DFT results

Crystal  Space group  Method  Permittivity at 633 nm (ε1)  Permittivity at 633 nm (ε2)
Sc3PS2  P-3m1, #164  r2SCAN  0.99  2.3
Mg2Pd3Ag3  Pmmm, #47  r2SCAN  -9.4  16